DFT results

AlGaNiRu [P4mm, no. 99] by GGA-PBE => calculated band gap 0.00 eV
AsGaNi₂ [Pmn2₁, no. 31], (010)-oriented surface, 10.9 Å thick layer by LDA => work function 4.50 eV
CHf₂Mo₂N [Cmmm, no. 65], P dopant on a N site, sublattice concentration 1/4 by GGA-PBEsol => substitution energy 3.16 eV
Al₃Ga₂InSb₆ [P1, no. 1] by GGA-PBE => electron effective mass 0.03 m_e